First-principles data

formula & space group & case & functional & remark & result & measured \\
\hline
trigonal NbMoS$_2$Se$_2$ & P3m1 & - & PBE+D3(BJ) & - & mass per unit volume 5.934 g/cm3; mean nearest-neighbor separation 2.474 Å; lattice parameter along the a axis 3.286 Å; lattice parameter c 12.30 Å; average Mo-site bond length (6 nearest neighbors) 2.478 Å & - \\
Na2SnCPO7 & P21/m & - & MACE-MPA-0 (machine-learned potential) & - & atomic volume 14 Å³/atom & - \\
monoclinic SiGe & C2/m & +1.5% equibiaxial strain in (100) & GFN1-xTB (tight binding) & - & atomic volume 24 Å³/atom & - \\
orthorhombic Nb$_2$AsP & Imm2 & - & PET-OMAD-S (machine-learned potential) & - & modulus of rigidity (Hill average) 84.79 GPa; VRH Young's modulus 217.5 GPa; Hill-averaged Poisson ratio 0.282; longitudinal sound speed in the polycrystalline material 6.152 km/s; isotropic aggregate V$_S$ 3.388 km/s; Debye temperature (elastic) 442.5 K & - \\
hexagonal GeSiO$_4$ & P6$_3$ & -0.5% equibiaxial strain in (0001) & PBE & - & calculated bandgap energy 4.2 eV & - \\
orthorhombic TiGeO$_4$ & Cmmm & -1.6% equibiaxial strain in (001) & PBE & - & E$_{strain}$ 6.251 meV/atom; average in-plane stress (tensile positive) -5.914 GPa & - \\
rhombohedral Al$_4$HfZrC$_5$ & R3m & -3% (0001) biaxial strain, out-of-plane dimension fixed & r²SCAN & - & electronic density of states near the Fermi level (within about 0.4 eV) 0.149 states/eV per atom; E$_{strain}$ 38.31 meV/atom; average in-plane stress (tensile positive) -18.26 GPa & - \\
hexagonal SnTiO$_2$ & P$\bar{6}$ & - & PBE & - & calculated bandgap energy 0.0 eV & - \\
cubic HfSc$_3$N$_4$ & Pm$\bar{3}$m & - & PBEsol & without LO-TO splitting & highest phonon wavenumber at q = 0 (without LO–TO splitting) 538 1/cm & - \\
ReS2Se2V & - & 2D form, at the lattice parameters of MoReS2Se2 & rSCAN & doubtful & E$_{vac}$ − E$_{VBM}$ 6.0 eV & - \\
PbSi2N4 & Cc & - & PBEsol & doubtful: it includes the strain energy of another functional's geometry & E$_{form}$ -0.3 eV atom⁻¹ & - \\
trigonal InGa$_2$As$_3$ & P3m1 & - & GFN1-xTB (tight binding) & - & atomic volume 25 Å³/atom & - \\
hexagonal ZrSiC$_2$ & P6$_3$mc & - & r²SCAN+rVV10 & - & electron effective mass 0.49 m_e & - \\
trigonal MgCd & P3m1 & +3% equibiaxial strain in (0001) & PBE & - & average in-plane stress (tensile positive) 1.456 GPa & - \\
B2 LaMg & Pm$\bar{3}$m & - & PBE & - & mass per unit volume 4.359 g/cm3; mean nearest-neighbor separation 3.431 Å; lattice parameter along the a axis 3.962 Å; average La-site bond length (8 nearest neighbors) 3.431 Å & a = 3.965 Å (CsCl type, 298 K) \\
SrHfTa2O8 & Cm & +1.5% biaxial strain in the (001) plane, other dimensions held & PBE & - & calculated minimum direct band gap 3.523 eV & - \\